* (1 0 0) Rb2MnHgCl6 surface (Fm-3m), 7.2 Å film: GGA-PBEsol (remark: not the ground state) surface energy 0.18 J/m2
* (0 1 0) LaBiO2Se surface (P21/m), 6.1 Å film: GGA-PBEsol surface energy 0.70 J/m2
* Nb2Co2In (P4/mbm), (101) surface, 5.6 Å film: MACE-MPA-0 (machine-learned potential) surface energy 1.95 J/m2
* (0 1 0) TiTa2Se4 surface (C2/m), 8.5 Å film: HISS (remark: doubtful: it includes the strain energy of another functional's geometry) surface energy 1.04 J/m2